Calculated properties

r2SCAN gives diffusion of the pair of substitutional Cl and a vacancy on Si sites along the (110) twin boundary in MnP-type NiSi (remark: not checked against measurements) a segregation energy of the defect from the NiSi lattice interior (negative = trapped at the boundary) of -1.29 eV.